DFT results

Q: What does r2SCAN+rVV10 give for Cd5I8 in P2/m, No. 10?
A: The density is 5.37 g/cm³ and the cohesive energy is 1.99 eV/atom.